- GeS$_{2}$ in the amorphous state, reaction S-S + CH3OH → S-OCH3 + H-S of one molecule with one S-S bond, one 2.05 Å bond taken as representative, with the attacked S bonded to 1 S and 1 Ge and the leaving S bonded to 1 S and 1 Ge at an angle of 101° to the bond: transition-state theory on r²SCAN+rVV10 (remark: not checked against measurements; a learned potential made the glass; the highest of 2 saddles; no tunnelling or back reaction) log10 prefactor (s⁻¹, incl. ZPE term, 900 °C) 13.3
- InGaZnO$_{4}$ in the amorphous state, reaction Ga-O + CH3OH → Ga-OCH3 + H-O of one molecule with one Ga-O bond, representative 1.86 Å Ga–O bond, attacked Ga with 5 O neighbours, leaving O with 2 Ga, 1 In, 1 Zn at 91°, 100°, 158° to the bond: transition-state theory on r²SCAN+rVV10 (remark: not checked against measurements; a learned potential made the glass; other bonds change too; the attacked bond doesn't fully break; no tunnelling or back reaction) log10 prefactor (s⁻¹, incl. ZPE term, 25 °C) 14.1, log10 prefactor (s⁻¹, incl. ZPE term, 400 °C) 13.6, log10 prefactor (s⁻¹, incl. ZPE term, 900 °C) 13.4
- H-free a-SiO_xC_y with 9 at.% C (cell composition Si$_{42}$C$_{10}$O$_{64}$), reaction Si-C + H2S → Si-SH + H-C of one molecule with one Si-C bond, at a single Si–C bond (length 1.97 Å) picked for a low-lying product, the Si attacked having 3 O and 1 C bonded and the C leaving having 4 Si, angled 100°, 110° and 111° to the bond: transition-state theory on r²SCAN+rVV10 (remark: not checked against measurements; the glass is a bond-switching model; the highest of 2 saddles; no tunnelling or back reaction) log10 prefactor (s⁻¹, incl. ZPE term, 25 °C) 11.4, log10 rate coefficient (s⁻¹, molecule already at the bond, 400 °C) -6.0, log10 of the number of reactions per bond per second at 400 °C when equilibrated with the gas at 1 bar -9.6, log10 prefactor (s⁻¹, incl. ZPE term, 400 °C) 10.9, log10 rate coefficient (s⁻¹, molecule already at the bond, 900 °C) 1.1, log10 of the number of reactions per bond per second at 900 °C when equilibrated with the gas at 1 bar -3.5
- amorphous SiC:H with a hydrogen content of 42 at.% (simulation cell Si$_{40}$C$_{44}$H$_{60}$), reaction Si-CH3 + HBr → Si-Br + CH4 of one molecule with one Si-CH3 bond, site: one bond selected for low TS energy, length: 1.88 Å, attacked Si neighbours: 4 C, leaving C neighbours: 3 H + 1 Si, angles to the bond at C: 106°, 108°, 120°: transition-state theory on r²SCAN+rVV10 (remark: not checked against measurements; the glass is a bond-switching model; no tunnelling or back reaction) log10 prefactor (s⁻¹, incl. ZPE term, 25 °C) 13.6, log10 rate coefficient (s⁻¹, molecule already at the bond, 400 °C) 8.0, log10 of the number of reactions per bond per second at 400 °C when equilibrated with the gas at 1 bar -4.9, log10 prefactor (s⁻¹, incl. ZPE term, 400 °C) 13.2, log10 rate coefficient (s⁻¹, molecule already at the bond, 900 °C) 10.1, log10 of the number of reactions per bond per second at 900 °C when equilibrated with the gas at 1 bar -0.6
- a-SiO$_{2}$ with OH:Si = 1:6 (Si$_{36}$O$_{75}$H$_{6}$ cell), reaction Si-OH + HBr → Si-Br + H2O of one molecule with one Si-OH bond, for a single site chosen for its low-energy transition state, bond length 1.61 Å, the Si under attack bound to 4 O and the departing O to 1 H and 1 Si at 125° to that bond: transition-state theory on r²SCAN+rVV10 (remark: not checked against measurements; the glass is a bond-switching model; the highest of 2 saddles; no tunnelling or back reaction) log10 prefactor (s⁻¹, incl. ZPE term, 900 °C) 11.3
- Si$_{44}$O$_{66}$ model of amorphous SiOₓ with x = 1.5, reaction Si-O + H2 → Si-H + H-O of one molecule with one Si-O bond, at one 1.65 Å bond picked for a low product, with the attacked Si bonded to 2 O and 2 Si, and the leaving O to 2 Si at an angle of 153° to the bond: transition-state theory on r²SCAN+rVV10 (remark: not checked against measurements; the glass is a bond-switching model; no tunnelling or back reaction) log10 prefactor (s⁻¹, incl. ZPE term, 900 °C) 11.7
- PSG with a cation fraction P/(P + Si) of 1/9 (model Si$_{32}$P$_{4}$O$_{74}$), reaction P-O + HBr → P-Br + H-O of one molecule with one P-O bond, for cleavage of one typical 1.56 Å bond between the P under attack (bound to 4 O) and the departing O (bound to 1 P and 1 Si, bond angle 127°): transition-state theory on r²SCAN+rVV10 (remark: not checked against measurements; the glass is a bond-switching model; other bonds change too; the highest of 2 saddles; a higher saddle may lie on the way; no tunnelling or back reaction) log10 prefactor (s⁻¹, incl. ZPE term, 25 °C) 11.1, log10 rate coefficient (s⁻¹, molecule already at the bond, 400 °C) -7.9, log10 of the number of reactions per bond per second at 400 °C when equilibrated with the gas at 1 bar -13.2, log10 prefactor (s⁻¹, incl. ZPE term, 400 °C) 11.3, log10 rate coefficient (s⁻¹, molecule already at the bond, 900 °C) 0.3, log10 of the number of reactions per bond per second at 900 °C when equilibrated with the gas at 1 bar -5.3
- Si$_{40}$O$_{40}$N$_{18}$C$_{10}$H$_{14}$ model of amorphous SiOCN with 11 at.% hydrogen, reaction Si-C + CH3OH → Si-OCH3 + H-C of one molecule with one Si-C bond, one 1.98 Å bond taken as a low-TS, low-product site, its attacked Si bound to 2 O, 1 N and 1 C and its leaving C bound to 2 H and 2 Si at 97°, 109° and 140° to the bond: transition-state theory on r²SCAN+rVV10 (remark: not checked against measurements; the glass is a bond-switching model; no tunnelling or back reaction) log10 prefactor (s⁻¹, incl. ZPE term, 25 °C) 14.6, log10 rate coefficient (s⁻¹, molecule already at the bond, 400 °C) 13.3, log10 of the number of reactions per bond per second at 400 °C when equilibrated with the gas at 1 bar 0.6, log10 prefactor (s⁻¹, incl. ZPE term, 400 °C) 14.1, log10 rate coefficient (s⁻¹, molecule already at the bond, 900 °C) 13.6, log10 of the number of reactions per bond per second at 900 °C when equilibrated with the gas at 1 bar 2.2
- amorphous GeSe, reaction Ge-Ge + CH3OH → Ge-OCH3 + H-Ge of one molecule with one Ge-Ge bond, at one 2.47 Å bond picked as typical, with the attacked Ge bonded to 2 Se and 2 Ge, and the leaving Ge to 2 Se and 2 Ge at angles of 91°, 102° and 151° to the bond: transition-state theory on r²SCAN+rVV10 (remark: not checked against measurements; a learned potential made the glass; no tunnelling or back reaction) log10 prefactor (s⁻¹, incl. ZPE term, 900 °C) 13.1
- amorphous Si$_{46}$N$_{32}$C$_{26}$H$_{28}$ (SiCN:H, [H] = 21 at.%), reaction Si-N + H2 → Si-H + H-N of one molecule with one Si-N bond, one site selected as typical, initial bond length 1.74 Å, attacked Si linked to 2 N and 2 C, leaving-group N to 3 Si at 90° and 129° to the bond being broken: transition-state theory on r²SCAN+rVV10 (remark: not checked against measurements; the glass is a bond-switching model; other bonds change too; the highest of 2 saddles; the attacked bond doesn't fully break; no tunnelling or back reaction) log10 prefactor (s⁻¹, incl. ZPE term, 25 °C) 12.9, log10 prefactor (s⁻¹, incl. ZPE term, 400 °C) 12.7, log10 prefactor (s⁻¹, incl. ZPE term, 900 °C) 12.5
- amorphous MgSiO3, reaction Mg-O + H2 → Mg-H + H-O of one molecule with one Mg-O bond, at one 1.91 Å bond picked for a low transition state, with the attacked Mg bonded to 5 O, and the leaving O to 1 Si and 2 Mg at angles of 88° and 170° to the bond: transition-state theory on r²SCAN+rVV10 (remark: not checked against measurements; a learned potential made the glass; other bonds change too; rough, as the saddle's unstable mode wasn't resolved; the attacked bond doesn't fully break; no tunnelling or back reaction) log10 prefactor (s⁻¹, incl. ZPE term, 25 °C) 10.8, log10 prefactor (s⁻¹, incl. ZPE term, 400 °C) 11.1, log10 prefactor (s⁻¹, incl. ZPE term, 900 °C) 11.1
- Si$_{30}$B$_{8}$O$_{72}$ model of borosilicate glass with four B for every 15 Si, reaction Si-O + HCl → Si-Cl + H-O of one molecule with one Si-O bond, for a single site chosen for its low-energy transition state, bond length 1.62 Å, the Si under attack bound to 4 O and the departing O to 1 B and 1 Si at 136° to that bond: transition-state theory on r²SCAN+rVV10 (remark: not checked against measurements; the glass is a bond-switching model; rough, as the saddle's unstable mode wasn't resolved; no tunnelling or back reaction) log10 prefactor (s⁻¹, incl. ZPE term, 25 °C) 10.4, log10 rate coefficient (s⁻¹, molecule already at the bond, 400 °C) 2.9, log10 of the number of reactions per bond per second at 400 °C when equilibrated with the gas at 1 bar -1.5, log10 prefactor (s⁻¹, incl. ZPE term, 400 °C) 11.0, log10 rate coefficient (s⁻¹, molecule already at the bond, 900 °C) 6.5, log10 of the number of reactions per bond per second at 900 °C when equilibrated with the gas at 1 bar 1.4